Calculated properties

DFT (LDA) run on A15 V3Pd in Pm-3n, Pt substituting for V, 1 in 24 (remark: doubtful: it includes the strain energy of another functional's geometry) finished: substitution energy = -1.02 eV
r²SCAN+D4 run on La4SbP2Se in P2/m, no. 10, C incorporated on the P sublattice (CP) (site 1 of 2), substituted fraction x = 1/8 finished: substitution energy = 4.00 eV
DFT-r2SCAN run on VSe in Cmcm, W substituting for V, 1 in 16 finished: substitution energy = 3.74 eV
DFT-HSE06 run on ZnHgCd2Se4 in Amm2, no. 38, In incorporated on the Cd sublattice (InCd), substituted fraction x = 1/8 (remark: doubtful: it includes the strain energy of another functional's geometry) finished: substitution energy = 1.00 eV
r²SCAN+SOC run on HgCd4S3Te2 in Cm, no. 8, Se incorporated on the Te sublattice (SeTe) (next to 2 Cd and 2 Hg), substituted fraction x = 1/6 (remark: doubtful: it includes the strain energy of another functional's geometry) finished: substitution energy = -0.34 eV
PET-OMat-S (machine-learned potential) run on MgZr3N in Pm-3m, P substituting for N, 1 in 8 finished: substitution energy = 2.32 eV
DFT-HSE06 run on CaSi2O5 in P-1, no. 2, Sn incorporated on the Si sublattice (SnSi) (site 5 of 5), substituted fraction x = 1/8 finished: substitution energy = 5.45 eV
DFT-HSE06 run on In2CdO4 in I4_1/amd, no. 141, Te incorporated on the Cd sublattice (TeCd), substituted fraction x = 1/4 (remark: doubtful: it includes the strain energy of another functional's geometry) finished: substitution energy = 3.11 eV